DFT results

Within r2SCAN, Bi₂AuK₄Rb (R3̄m, No. 166) (remark: without LO-TO splitting) is found to have a maximum zone-center phonon frequency (no LO-TO splitting) of 143 cm-1.
ordered CaSe₀.₅Te₀.₅ (P6̄m2, No. 187) was studied in r2SCAN (remark: without LO-TO splitting), where its maximum zone-center phonon frequency (no LO-TO splitting) equals 221 cm-1.
Within PBEsol, TiSc₂Te₄ (Cmmm, No. 65) (at the lattice parameters of Sc₂HfTe₄) (remark: without LO-TO splitting) is found to have a maximum zone-center phonon frequency (no LO-TO splitting) of 242 cm-1.
Within PET-OMAD-S (machine-learned potential), SbTe5 (P2/m) (+1% biaxial strain in the (001) plane) (remark: without LO-TO splitting) is found to have a maximum zone-center phonon frequency (no LO-TO splitting) of 135 cm-1.
Co₃Ir₅ (P4/mmm, No. 123) was studied in r2SCAN (remark: without LO-TO splitting), where its maximum zone-center phonon frequency (no LO-TO splitting) equals 260 cm-1.
Cu₅Si (Cmmm, No. 65) was studied in r2SCAN (remark: without LO-TO splitting), where its maximum zone-center phonon frequency (no LO-TO splitting) equals 282 cm-1.
Al₄Co₂Rh (R3̄m, No. 166) was studied in PBEsol (remark: without LO-TO splitting), where its maximum zone-center phonon frequency (no LO-TO splitting) equals 379 cm-1.
Within CHGNet 0.3.0 (machine-learned potential), V₂DyO₆ (P3̄1m, No. 162) (remark: without LO-TO splitting) is found to have a maximum zone-center phonon frequency (no LO-TO splitting) of 602 cm-1.
Al₂Mg₆N (Fm3̄m, No. 225) was studied in WC (remark: without LO-TO splitting), where its maximum zone-center phonon frequency (no LO-TO splitting) equals 459 cm-1.
MgHg4STe4 (Imm2) was studied in PET-MAD-S 1.6 (machine-learned potential) (remark: without LO-TO splitting), where its maximum zone-center phonon frequency (no LO-TO splitting) equals 300 cm-1.
Within MACE-MPA-0 (machine-learned potential), Al₂Y (P6/mmm, No. 191) ((0001) biaxial strain, ε = -1%) (remark: without LO-TO splitting) is found to have a maximum zone-center phonon frequency (no LO-TO splitting) of 361 cm-1.
Zn₃Cu₂Nb (P4/mmm, No. 123) was studied in PET-OMat-S (machine-learned potential) (remark: without LO-TO splitting), where its maximum zone-center phonon frequency (no LO-TO splitting) equals 219 cm-1.
Within PBEsol, AlPO₄ (I4̄, No. 82) (remark: without LO-TO splitting) is found to have a maximum zone-center phonon frequency (no LO-TO splitting) of 1093 cm-1.
InZrHf (P4/nmm, No. 129) ((110) biaxial strain, ε = -2.4%) was studied in PBEsol (remark: without LO-TO splitting), where its maximum zone-center phonon frequency (no LO-TO splitting) equals 212 cm-1.
Cu2CdTiS2Se2 (Fmm2) was studied in PET-OMat-S (machine-learned potential) (remark: without LO-TO splitting), where its maximum zone-center phonon frequency (no LO-TO splitting) equals 384 cm-1.
Within PBEsol, TaVSn (Imma) (on the lattice of TaVGa) (remark: without LO-TO splitting) is found to have a maximum zone-center phonon frequency (no LO-TO splitting) of 491 cm-1.